Computed values

r2SCAN run on Zn3Al2SeS5 in R3, rhombohedral, at 600 K finished: lattice thermal conductivity κL of an individual 100 nm crystallite along the a axis = 2.5 W/(m K), lattice thermal conductivity along the b axis within a single 100 nm grain = 2.5 W/(m K), κL along c in a single 100 nm grain = 2.2 W/(m K)
HSE06 + spin-orbit coupling run on BaCu3InS4 in Ama2, electrons finished: Seebeck coefficient at 300 K and a carrier concentration of 1e+18 cm⁻³ = -323 μV/K, Seebeck coefficient at 300 K and a carrier concentration of 1e+19 cm⁻³ = -144 μV/K, Seebeck coefficient at 300 K and a carrier concentration of 1e+20 cm⁻³ = -40 μV/K